Computed values

1. InP, Pd migration by the interstitial mechanism, zinc-blende, charge 0: r2SCAN meta-GGA migration barrier (in all three dimensions) 0.58 eV
2. hexagonal La2O3 (P-3m1), V_La-mediated Zn_La diffusion, charge state -4: r2SCAN meta-GGA (remark: The guest and the vacancy have formal charges of one sign, so they may repel, and be kept together only by the definition) migration barrier (within the (0 0 1) plane) 1.36 eV, top of the highest hop in which the guest moves 0.71 eV, upper bound on the migration barrier (in all three dimensions) 1.53 eV
3. GeO2 (P3121), Ti migration by the interstitial mechanism, α-quartz, charge +2: r2SCAN meta-GGA (remark: At the highest saddle the closed shell isn't the lowest electronic state) migration barrier (in all three dimensions) 2.33 eV
4. wurtzite AlN (P63mc), In hopping between interstitial positions, charge state +1: r2SCAN meta-GGA (remark: r2SCAN's barrier changed by +0.47 eV from the smaller supercell to the larger, so it may not be converged in the cell's size) migration barrier (within the (0 0 1) plane) 0.49 eV, upper bound on the migration barrier (in all three dimensions) 1.83 eV
5. Au (Fm-3m), Au hopping between interstitial positions, path: the easiest: r²SCAN on a learned potential's paths migration barrier 0.13 eV
6. 3C-CSi, Cl hopping between interstitial positions, charge state -1: r2SCAN meta-GGA (remark: At the lowest form or the saddle a carrier is only weakly bound, and spreads over much of the supercell; this method missed its lab check) migration barrier (in all three dimensions) 1.43 eV
7. hexagonal BN, V_N-mediated C_N diffusion, charge state 0: r2SCAN meta-GGA (remark: this method missed its lab check) migration barrier (in all three dimensions) 5.94 eV
8. ordered zinc-blende GeSi, B hopping between interstitial positions, charge state +1: r2SCAN meta-GGA migration barrier (in all three dimensions) 0.67 eV
9. wurtzite BeO, Cl hopping between interstitial positions, charge state +1: RPA+ on r²SCAN's orbitals (remark: this method missed its lab check) migration barrier (within the (0 0 1) plane) 2.08 eV
10. zircon-type O4SiZr (I41/amd), Na hopping between interstitial positions, charge state +1: HSE06 hybrid DFT migration barrier (along [0 0 1]) 0.15 eV
11. ZnO, S migration by the interstitial mechanism, wurtzite, charge +2: HSE06 hybrid DFT (remark: In earlier runs, with structures that HSE06 relaxed itself, its barrier was 1.14 eV, so r2SCAN's may not suit this or the later methods; this method missed its lab check) migration barrier (within the (0 0 1) plane) 1.30 eV
12. zinc-blende TeZn (F-43m), Ag hopping between interstitial positions, charge state +1: HSE06 hybrid DFT migration barrier (in all three dimensions) 0.26 eV